DFT results

formula, symmetry, theory, V/N [Å³/atom]
hexagonal KTi9SnSb10, "P6/mmm, hexagonal", r2SCAN+rVV10, 24.2
cubic Mn3Al2Ge3O12, "Ia-3d, cubic", r2SCAN+U, 10.5
orthorhombic Ni2TlPb2Bi4, "Pmn21, orthorhombic", DFT (r2SCAN), 29.3
orthorhombic InSnBr3, "Pnma, orthorhombic", DFT (r2SCAN), 34.6
rhombohedral Lu2Mg3O6, "R3m, rhombohedral", DFT (r2SCAN), 13.2
orthorhombic Li2SiS3, "Cmc21, orthorhombic", r2SCAN+rVV10, 19.3
Sr3Sn4As4, C2/m, r2SCAN+rVV10, 28.7
Mg2Zr6N9, C2/m, DFT (r2SCAN), 12.4
tetragonal Nb6Ni16Ge3As4, "I4/mmm, tetragonal", DFT (r2SCAN), 12.6
rhombohedral Y16Zr21N40, "R-3m, rhombohedral", DFT-PBEsol, 13.2
triclinic TlCu15Ga16Te32, "P1, triclinic", HSEsol, 27.1
alpha-trigermanium tetranitride, -, hybrid DFT (HSE06), 12.4
BaSnN2, P4/nmm, DFT (r2SCAN), 17.9
Hf8N5, P-4m2, DFT (r2SCAN), 14.2
Mg4As2O, R-3, r2SCAN+rVV10, 20.2
tetragonal Ag2ZnSnS4 (AZTS), "I-4, tetragonal", r2SCAN+rVV10, 22.6
monoclinic Ti13S14, "Pm, monoclinic", DFT (r2SCAN), 15.5
tetragonal CsHf6Si6Sb4Te2, "I4/mmm, tetragonal", r2SCAN+rVV10, 21.5
tetragonal CuBe2GaTe4, "I-4, tetragonal", DFT (r2SCAN), 24.9
Zr7As8, Fm-3m, DFT (r2SCAN), 21.4
CsMgSc23Hf6Se32S16, P2/m, r2SCAN+rVV10, 26.0
rhombohedral Rb5Al13O22, "R3, rhombohedral", r2SCAN+rVV10, 12.5
trigonal MgTi2N3, "P-3m1, trigonal", DFT (r2SCAN), 9.7
cubic Ce4NiSb4, "P-43m, cubic", DFT (r2SCAN), 30.4